First-principles data

Task: estimate the r2SCAN result for LaGa$_{2}$Al$_{2}$ intermetallic (space group I4/mmm).
Answer: crystal density 5.44 g/cc, signed distance to the hull of all other phases (positive above) -17 meV atom⁻¹, E$_{coh}$ per atom 3.91 eV/atom and Fermi-level density of states 0.45 per eV per atom

Task: estimate the r2SCAN result for WRu$_{3}$ intermetallic (space group Pmma).
Answer: cell volume per atom 14 Å³ per atom

Q: What does r2SCAN give for the (0001) surface of NaLiSn2 (space group R-3m)?
A: The WF is 2.3 eV.

Q: What does r2SCAN give for Mn$_{2}$IrAl intermetallic (space group Cmcm)?
A: The maximum local magnetic moment is 3.59 Bohr magnetons, the volume magnetization μ$_{0M}$ is 0.00 T, the Fermi-level spin polarization magnitude is 0.00 % and the lowest energy among non-FM spin configurations, referenced to FM is -167 meV per magnetic atom.

Experimentally, SnSe (Pnma) has a density of 6.13 g/cm³.
Q: What does vdW-DF3-opt2 give for SnSe (tin selenide) (space group P2$_{1}$3)?
A: The crystal density is 5.69 g/cc.

Q: What does r2SCAN give for the (112) surface of WTc$_{2}$O$_{7}$ (tungsten technetium oxide) (space group I-4m2)?
A: The WF is 5.6 eV.

Task: estimate the r2SCAN result for Li$_{6}$LaAs$_{3}$ (lithium lanthanum arsenide) (space group P1).
Answer: cell volume per atom 18 Å³ per atom

Q: What does r2SCAN+rVV10 give for ZnInTe (zinc indium telluride) (space group Pnma)?
A: The crystal density is 6.38 g/cc, the signed distance to the hull of all other phases (positive above) is 238 meV atom⁻¹, the E$_{coh}$ per atom is 2.40 eV/atom and the Fermi-level density of states is 0.28 per eV per atom.

Q: What does PBEsol give for the (001) surface of YFe intermetallic (space group Pnma) (without spin polarization)?
A: The WF is 3.5 eV.

Task: estimate the r2SCAN result for MgZnS2 (space group Pnma).
Answer: crystal density 3.46 g/cc and E$_{coh}$ per atom 3.45 eV/atom

Task: estimate the HSE06+D3 result for Fe2PdS4 (space group P21/c).
Answer: enthalpy of formation -0.5 eV/atom

Task: estimate the r2SCAN result for Sc4Mn4Si7 (space group I4/mmm).
Answer: maximum local magnetic moment 2.35 Bohr magnetons, volume magnetization μ$_{0M}$ 0.00 T, Fermi-level spin polarization magnitude 0.00 % and lowest energy among non-FM spin configurations, referenced to FM -50 meV per magnetic atom

Task: estimate the the learned potential PET-MAD, at its own relaxed structure and not DFT's result for Cu$_{3}$MoO$_{3}$ (copper molybdenum oxide) (space group P6$_{3}$/mcm).
Answer: MLIP-relaxed volume 11.91 Å³ per atom, MLIP formation energy (MLIP-relaxed structures) -0.564 eV/atom and machine-learned force field energy above the hull of competing phases at MLFF-optimised geometries 620 meV atom⁻¹

Task: estimate the r2SCAN result for ScGaO (scandium gallium oxide) (space group Pc).
Answer: crystal density 5.14 g/cc, signed distance to the hull of all other phases (positive above) 91 meV atom⁻¹, E$_{coh}$ per atom 5.52 eV/atom and Fermi-level density of states 0.12 per eV per atom

Task: estimate the r2SCANh result for GaIrWO$_{6}$ (gallium iridium tungsten oxide) (space group P4$_{2}$nm).
Answer: net magnetization 0.0 Bohr magnetons per atom

Task: estimate the HSE06 result for Nb2V4O9 (space group Cc).
Answer: enthalpy of formation -2.6 eV/atom